Computed values

crystal, symmetry, case, theory, calculated minimum direct band gap [eV], experimental value
carbon(0 0 1) surface, #206, "slab thickness 8.9 Å, H-passivated", PBE0@PBE, 3.931, bulk C (diamond): smallest direct gap 7.3 eV (E0' transition)